Relaxed structures from a DFT study of gaseous Ti(SiMe3)(OMe)3; name: trimethoxo(trimethylsilyl)titanium

They can include metastable forms and fragments. An ion may have rearranged or come apart. Learned potentials proposed many of the starting structures.

The neutral form of Ti(SiMe3)(OMe)3 (6 C, 18 H, 3 O, 1 Si and 1 Ti atoms, singlet), relaxed in ωB97X-D3(BJ):
29
pbc="F F F"
Ti -0.415 -0.766 0.946
C 2.17 0.249 -1.395
Si 0.411 0.723 -0.909
C -0.701 0.553 -2.421
C 0.401 2.524 -0.352
H 2.852 0.342 -0.534
H 2.551 0.894 -2.204
H 2.213 -0.795 -1.745
H -0.718 -0.489 -2.78
H -1.737 0.841 -2.183
H -0.353 1.193 -3.25
H -0.615 2.84 -0.066
H 1.056 2.67 0.522
H 0.753 3.194 -1.155
C 1.273 0.565 3.181
O 0.77 -0.293 2.196
H 2.152 1.111 2.797
H 0.513 1.302 3.494
H 1.585 -0.014 4.067
C -3.397 0.071 0.661
O -2.068 -0.102 1.066
H -3.515 1.045 0.154
H -3.708 -0.726 -0.037
H -4.068 0.053 1.536
C 0.547 -3.434 -0.331
O -0.192 -2.336 0.124
H 0.723 -3.348 -1.418
H 1.524 -3.496 0.178
H -0.007 -4.37 -0.144

The cation of Ti(SiMe3)(OMe)3 (6 C, 18 H, 3 O, 1 Si and 1 Ti atoms, charge +1, doublet), relaxed in ωB97X-D3(BJ):
29
pbc="F F F"
Ti -0.97 -0.904 -0.13
C 2.938 0.825 -0.639
Si 1.157 1.225 -0.372
C 0.073 0.648 -1.8
C 0.815 2.974 0.106
H 3.543 1.075 0.247
H 3.335 1.417 -1.48
H 3.087 -0.241 -0.872
H 0.23 -0.408 -2.103
H -1.008 0.868 -1.679
H 0.348 1.216 -2.702
H -0.255 3.141 0.302
H 1.383 3.261 1.005
H 1.125 3.654 -0.704
C 0.924 0.153 2.195
O 0.508 0.175 0.815
H 2.007 -0.026 2.25
H 0.669 1.11 2.672
H 0.393 -0.664 2.7
C -3.904 -0.004 0.683
O -2.569 -0.302 0.33
H -4.363 0.624 -0.096
H -4.484 -0.934 0.783
H -3.922 0.538 1.641
C -0.203 -3.942 -0.639
O -0.44 -2.564 -0.432
H 0.077 -4.116 -1.689
H 0.617 -4.28 0.014
H -1.111 -4.52 -0.408

The anion of Ti(SiMe3)(OMe)3 (6 C, 18 H, 3 O, 1 Si and 1 Ti atoms, charge -1, doublet), relaxed in ωB97X-D3(BJ):
29
pbc="F F F"
Ti -0.006 -1.304 0.923
C 2.49 0.597 -1.377
Si 0.715 0.652 -0.66
C -0.365 0.829 -2.233
C 0.637 2.399 0.126
H 3.239 0.604 -0.566
H 2.696 1.457 -2.041
H 2.646 -0.329 -1.957
H -0.318 -0.09 -2.844
H -1.424 0.993 -1.97
H -0.034 1.674 -2.864
H -0.379 2.628 0.492
H 1.32 2.467 0.99
H 0.923 3.184 -0.598
C 0.875 0.015 3.399
O 0.974 -1.055 2.514
H 0.826 -0.34 4.45
H 1.751 0.691 3.322
H -0.031 0.634 3.224
C -2.728 0.013 0.782
O -1.862 -0.961 1.256
H -2.229 0.992 0.614
H -3.194 -0.274 -0.187
H -3.562 0.193 1.496
C -0.61 -3.137 -1.284
O 0.133 -2.855 -0.139
H -0.001 -3.021 -2.205
H -0.987 -4.181 -1.268
H -1.495 -2.474 -1.393

The neutral form of Ti(SiMe3)(OMe)2 (5 C, 15 H, 2 O, 1 Si and 1 Ti atoms, doublet), relaxed in ωB97X-D3(BJ):
24
pbc="F F F"
Ti 0.693 -1.107 0.391
C -1.477 1.898 0.998
Si -0.258 1.235 -0.287
C -1.18 1.131 -1.934
C 1.081 2.557 -0.501
H -0.989 2.031 1.977
H -2.322 1.206 1.14
H -1.887 2.875 0.687
H -0.513 0.784 -2.74
H -2.025 0.426 -1.877
H -1.58 2.117 -2.225
H 0.629 3.517 -0.804
H 1.637 2.729 0.435
H 1.81 2.271 -1.276
C 1.337 -2.882 -2.173
O 1.121 -2.053 -1.07
H 1.245 -3.945 -1.889
H 0.6 -2.667 -2.966
H 2.348 -2.719 -2.585
C -0.067 -1.896 3.383
O 0.317 -1.49 2.102
H -0.98 -1.361 3.697
H -0.271 -2.98 3.406
H 0.732 -1.677 4.112

The cation of Ti(SiMe3)(OMe)2 (5 C, 15 H, 2 O, 1 Si and 1 Ti atoms, charge +1, singlet), relaxed in ωB97X-D3(BJ):
24
pbc="F F F"
Ti 0.929 -0.507 0.278
C -1.899 1.82 0.895
Si -0.825 0.969 -0.352
C -1.344 1.19 -2.116
C 1.05 1.681 -0.156
H -1.479 1.755 1.909
H -2.894 1.347 0.908
H -2.042 2.882 0.636
H -0.608 0.766 -2.815
H -2.305 0.677 -2.284
H -1.492 2.255 -2.356
H 0.784 2.716 -0.423
H 1.497 1.767 0.856
H 1.822 1.398 -0.9
C 1.349 -2.646 -1.991
O 1.194 -1.582 -1.067
H 1.074 -3.598 -1.513
H 0.698 -2.467 -2.859
H 2.398 -2.689 -2.321
C 0.408 -1.576 3.191
O 0.648 -0.959 1.937
H -0.487 -1.129 3.647
H 0.25 -2.655 3.05
H 1.276 -1.412 3.847

The anion of Ti(SiMe3)(OMe)2 (5 C, 15 H, 2 O, 1 Si and 1 Ti atoms, charge -1, triplet), relaxed in ωB97X-D3(BJ):
24
pbc="F F F"
Ti 0.426 -1.294 0.299
C -1.492 1.969 0.99
Si -0.356 1.158 -0.329
C -1.395 1.355 -1.934
C 0.98 2.52 -0.578
H -0.974 2.035 1.963
H -2.403 1.365 1.147
H -1.802 2.99 0.696
H -0.82 1.021 -2.816
H -2.309 0.737 -1.887
H -1.699 2.406 -2.101
H 0.529 3.502 -0.816
H 1.594 2.637 0.332
H 1.666 2.251 -1.401
C 1.627 -3.036 -2.164
O 1.105 -2.222 -1.189
H 1.06 -3.988 -2.266
H 1.612 -2.547 -3.162
H 2.685 -3.314 -1.96
C -0.009 -1.915 3.458
O 0.161 -1.626 2.126
H -0.48 -1.071 4.008
H -0.662 -2.802 3.615
H 0.955 -2.132 3.968
